According to DFT (r2SCAN), perovskite praseodymium scandate has a high-frequency dielectric constant of 4.56, a lowest zone-centre optical mode frequency of 93 1/cm, a maximum zone-center phonon frequency with LO-TO splitting of 670 1/cm and an average frequency of the IR-active modes of 208 1/cm.